Simulation summary

uncovered (111) face of iridium, surface Ir atom (bonded to 9 Ir, and to Br of the adsorbate; 0.1 Å above the adsorbate-free surface's top heavy atom; one of 5 alike) beside reacted SiBr4 (split into Br2Si (on Ir) and 2 × Br (on Ir)), adsorbate coverage of 0.98 per nm²
functional: r2SCAN on r2SCAN+rVV10 geometries
remark: other products may be lower
initial-state Bader charge of Ir (no core hole): 0.04 e
Bader charge on Ir in the core-hole state, including the charge of the hole: -0.12 e